the gas-phase dissociative electron attachment e⁻ + SiH3(CH2Ph) → SiH2(CH2Ph)⁻ + H was studied in r2SCAN-D4//ωB97X-D3(BJ) (remark: not checked against measurements), where its thermochemical threshold energy at 0 K equals 2.32 eV.

CH3N* -> CH3* + N* on RhSi(011) with the MnP structure, Si-terminated, in the b < a < c setting was studied in harmonic transition-state theory on RPBE//rev-vdW-DF2, where its log10 of the forward rate constant in s⁻¹ (200 °C) equals -10.9, its log10 of the forward rate constant in s⁻¹ (300 °C) equals -6.7, its log10 of the forward rate constant in s⁻¹ (400 °C) equals -3.8 and its log10 of the backward rate constant in s⁻¹ (300 °C, per site at unit coverages) equals -8.8.

Within r2SCAN+rVV10//rev-vdW-DF2, the surface dissociation step CH3NHC* + * → CH3NC* + H* on Al/Co-terminated CoAl(110) (remark: not checked against measurements; the slab's lower magnetic state isn't used) is found to have a reaction energy (each species adsorbed separately) of -0.21 eV.

Within B2GP-PLYP-D3(BJ)//ωB97X-D3(BJ), the gas-phase dissociative electron attachment e⁻ + Si(NMe2)2(OMe) → Si(NMe2)(OMe) + NMe2⁻ (remark: not checked against measurements) is found to have a thermochemical threshold energy at 0 K of 1.43 eV.

Within r2SCAN+rVV10, monoclinic (P21/c) Hf0.5Zr0.5O2 with Ba on 3.12% of the cation sites and compensating vacancies on 1.56% of the O sites (clamped to the polar phase's (001) plane at 0% biaxial strain, in its own lowest orientation, one quasi-random Zr16Hf15BaO63 cell) is found to have a mean Born effective charge of Ba of 2.88 e, a mean Born effective charge of Hf of 5.17 e, a mean Born effective charge of Zr of 5.24 e and a mean Born effective charge of O of -2.61 e.

the (-111) twin boundary in monoclinic HfO2 was studied in GGA-PBEsol (remark: not checked against measurements), where its work of separation equals 1.47 J/m².

P42/nmc-phase Hf0.5Zr0.5O2 with 6.25% Ge cation substitution and uncompensated vacancies on 1.56% of the O sites (fully relaxed, single Hf15Zr15Ge2O63 SQS) was studied in r²SCAN (remark: the same calculation in r2SCAN+rVV10 missed its lab check; the tetragonal cell is distorted, and is tetragonal only on average), where its energy relative to the polar Pca21 phase equals 4.3 meV per formula unit.

Interstitial Fe in 3C-SiC (F-43m) (charge +2) was studied in GGA-PBEsol, where its on-site force constant of Fe (in any direction) equals 32.5 eV/Å².

Within HSE06 on r2SCAN geometries, a Ga atom (bonded to 4 O; to 5 O without the defect; 2.40 Å from the defect) at an O vacancy (charge +2; the missing O was bonded to 1 In, 2 Ga and 1 Zn; nearest metals In at 2.2 Å, Ga at 2.2 Å, Ga at 2.4 Å, Zn at 3.1 Å and Ga at 3.2 Å) in a-InGaZnO (In:Ga:Zn = 4:2:3) (remark: such values missed their lab check; a learned potential made the glass; the structure isn't a minimum in HSE06) is found to have a quadrupole coupling C_Q of ⁷¹Ga of 21.7 MHz.

the loss of one F atom from adsorbed SiH2F to the Ir(211) surface, leaving SiH2* and F* was studied in harmonic transition-state theory on r2SCAN+rVV10//rev-vdW-DF2 (remark: the same calculation in rev-vdW-DF2 missed its lab check on barriers; a pose with a barely broken bond is lower), where its log10 of the forward rate constant in s⁻¹ (200 °C) equals 3.7, its log10 of the forward rate constant in s⁻¹ (300 °C) equals 5.2 and its log10 of the forward rate constant in s⁻¹ (400 °C) equals 6.3.

C at an interstitial site next to a substitutional Au atom (C(i)–Au(Si)) in elemental silicon-I (charge -2, spin 1/2, about Cs symmetry, nucleus: Si with 1 C at 1.82 Å, 3 Si at 2.34 to 2.49 Å and 1 Au at 2.52 Å, 1.82 Å from the atom with the most spin) was studied in HSE (remark: the isotropic part lacks core polarization), where its isotropic ²⁹Si hyperfine coupling a equals 29.5 MHz and its axial ²⁹Si hyperfine coupling b (A∥ = a + 2b) equals -0.82 MHz.

A C atom (bonded to 1 O at 1.53 Å and 3 Si at 1.89 to 1.92 Å; 2.2 Å from the defect's centre; 1.1 Å into the 4H-SiC from the interface) at interstitial H (charge +1; 0.5 Å into the amorphous SiO2 from the interface) in a stack of SiO2/4H-SiC(1-100) interface was studied in r2SCAN ΔSCF on HSE06 geometries (remark: atoms' shifts narrowly missed their lab check; one small model of the interface), where its core-level C 1s binding-energy shift (relative to the mean line inside the 4H-SiC without the defect) equals 2.67 eV.

Al(OiPr)3 adsorbed on α-cristobalite SiO2(101) with 4.9 single silanols per nm² (molecularly adsorbed at 0.61 per nm²) was studied in r2SCAN+rVV10, where its net Bader charge on the adsorbate equals 0.10 e and its vacuum level shift on adsorption equals -0.17 eV.

A surface Ru atom (bonded to H, O and 9 Ru; 1.2 Å below the adsorbate-free surface's top heavy atom; one of 2 alike) beside reacted SiH2I2 (split into HISi (on O and Ru), H (on Ru) and I (on Ru)) on (2×2)-O/Ru(0001) (0.25 ML, hcp hollow) (adsorbed at an areal density of 0.99/nm²) was studied in r2SCAN on r2SCAN+rVV10 geometries (remark: other products may be lower), where its Bader charge of Ru (ground state) equals 0.29 e and its Bader charge of Ru (with the core hole, counting its charge) equals -0.03 e.

Within RPBE on rescaled r2SCAN geometries, an additional O atom in a-Ta4N (in one cell, at the highest saddle of the easiest endless path, with nearby atoms Ta 2.02, Ta 2.05, Ta 2.08, Ta 2.09 Å away, without zero-point energy) (remark: not checked against measurements; a most stable site has a host atom moved to another place, and a lower one may have been missed; for H in metallic glasses such barriers are mostly above the measured ones; a learned potential made the glass) is found to have an activation energy of diffusion of 1.66 eV.

gaseous AlMeBr2 (name: dibromo(methyl)aluminium) was studied in ωB97M-V//ωB97X-D3(BJ), where its Br 4p share of the orbital emptied by vertical ionization equals 98 % and its root-mean-square radius of the orbital emptied by vertical ionization equals 2.3 Å.

Within r2SCAN+rVV10, an interstitial molybdenum atom inside an isolated MoS2 monolayer (2H polytype) with both in-plane lattice constants expanded by 4% (remark: not checked against measurements) is found to have a formation energy when neutral (from bcc Mo) of 2.72 eV, a formation energy when neutral (Mo-rich) of 2.72 eV and a formation energy when neutral (S-rich) of 5.35 eV.

The reaction O-H* + Hf(OtBu)4 → O-Hf(OtBu)3* + tBuOH (Hf(OtBu)4 = tetrakis(tert-butoxo)hafnium) on native oxide of molybdenum, modeled as amorphous MoO3 with 4.1 OH per nm² (1.46 nm² supercell) was studied in optB88-vdW//r2SCAN+rVV10 (remark: not checked against measurements; a structure isn't fully relaxed; one patch of a glass that a learned potential made), where its reaction energy (from the separated reactants to the separated products) equals -1.36 eV.

a Ge dangling bond (backed by three Ge) with added H near the interface of GeO2 on Ge(001) (model 2) (0.0 Å into the Ge from interface 2) was studied in r²SCAN (remark: one site in one model; shallow levels aren't counted; a lower structure may be missing), where its stable charge across the gap of Ge equals 0.00 e.

Within GGA-PBEsol, Ni substituting for Sc at the Σ5 (210)[001] symmetric tilt grain boundary in L1_2-Al3Sc (solute coverage of one atom per 1.12 nm²) (remark: not checked against measurements) is found to have a Rice-Wang change in the work of separation per solute atom (negative if embrittling) (solute at its most stable site on either fracture surface) of 0.00 eV.

an antipolar o-Hf0.5Zr0.5O2 (210) film (Pbca, freestanding, 8 cation layers thick) (orientation given in the axes of a 10.0 × 5.2 × 5.1 Å cell, Hf planes alternating with Zr planes, both faces clean) was studied in r2SCAN+rVV10 (remark: this method missed its lab check), where its change from the bulk in the spacing between cation layers 7 and 8 (counted from the face with the higher vacuum level) equals -17.8 %.

an adlayer of atomic P on Mo/N-terminated β-Mo2N(001) (1.08 nm² cell) was studied in rev-vdW-DF2, where its work function (18.5 per nm²) equals 4.76 eV and its mean Bader charge per adsorbate (18.5 per nm²) equals -0.19 e.

Within DFT-LDA, Ce-doped o-HfO2 (Pca2₁) at 12.5% cation substitution with clustered dopants (variable-cell relaxation to zero stress, Hf28Ce4O64 supercell) (remark: not checked against measurements) is found to have a Hill bulk modulus of 233 GPa and a Hill shear modulus of 109 GPa.

Within r²SCAN, polar orthorhombic (Pca21) ZrO2 with La on 6.25% of the cation sites and compensating vacancies on 1.56% of the O sites ((001) film at -1% biaxial strain, one quasi-random Zr30La2O63 cell) (remark: not checked against measurements) is found to have a lattice constant a of 5.264 Å, a lattice constant b of 5.048 Å and a lattice constant c of 5.177 Å.

Within B3LYP-D4/C-PCM, the first intermediate in the cleavage of the Si–N bond of the SiCN cluster model Si(NH2)3-NHCH3 by H3PO4 in aqueous solution (3 further explicit waters, etchant at 1 mol/L, associative path; at this point: adduct) is found to have a Si-N distance (bond to the leaving group) of 1.974 Å, a Si-O distance (new bond) of 1.680 Å and an angle between the new bond and the bond to the leaving group of 86 degrees.

Within r2SCAN+rVV10, Pca2₁ ZrO2 with La on 6.25% and Ta on 6.25% of the cation sites (fully relaxed, single Zr28La2Ta2O64 SQS) (remark: not checked against measurements) is found to have a Hill bulk modulus of 200 GPa and a Hill shear modulus of 101 GPa.

An In atom (bonded to 6 O; 2.57 Å from the defect) at interstitial H (charge +1; as a hydroxyl; nearest metals Ga at 2.4 Å, In at 2.6 Å, In at 2.6 Å, In at 2.9 Å and Ga at 3.2 Å) in a-InGaZnO (In:Ga:Zn = 4:1:1) was studied in HSE06 on r2SCAN geometries (remark: such values missed their lab check, which had only other elements; a learned potential made the glass), where its quadrupole coupling C_Q of ¹¹⁵In equals 224 MHz.

A surface W atom (bonded to 10 W, and to 2 C and Mo of the adsorbate; level with the adsorbate-free surface's top heavy atom) beside the adsorbed product of the step Mo(CO)6 → Mo(CO)5* + CO* on bare W(110) (coverage 0.88 per nm²) was studied in r2SCAN on r2SCAN+rVV10 geometries (remark: the product may have lower forms), where its Bader charge of W (ground state) equals 0.43 e and its Bader charge of W (with the core hole, counting its charge) equals -0.15 e.

e + Si(CF3) → Si+ + CF3- + e (ion-pair production, gas phase) was studied in r2SCAN-D4//ωB97X-D3(BJ) (remark: not checked against measurements), where its thermochemical threshold energy at 0 K equals 9.45 eV.

Within LAK on r2SCAN geometries, a Zn atom (bonded to 5 O; to 4 O without the defect; 3.61 Å from the defect) at interstitial H (charge -1; as a hydroxyl; nearest metals Ga at 2.5 Å, Zn at 2.7 Å, In at 2.8 Å, Ga at 3.4 Å and Zn at 3.6 Å) in a-InGaZnO (In:Ga:Zn = 1:1:4) (remark: such values missed their lab check; a learned potential made the glass; metals trap two of the electrons, and in HSE06 such forms are almost never as stable as charge +1; includes a lasting rearrangement of the glass) is found to have a quadrupole coupling C_Q of ⁶⁷Zn of 28.0 MHz.

An Al atom (bonded to 4 O at 1.77 to 1.85 Å; 3.9 Å into the amorphous Al2O3 from the interface) in a stack of amorphous Al2O3 on β-Ga2O3(-201) was studied in HSE (remark: one small model of the interface; the glass has partly ordered), where its intrinsic-atomic-orbital (IAO) charge of Al (ground state) equals 1.35 e.

Within HSE, PdIn (Pm-3m) (r2SCAN structure) is found to have a ballistic conductance per area (across the (001) plane) of 0.826 ×10¹⁵ S/m², a ballistic conductance per area (across the (110) plane) of 0.811 ×10¹⁵ S/m² and a ballistic conductance per area (across the (111) plane) of 0.844 ×10¹⁵ S/m².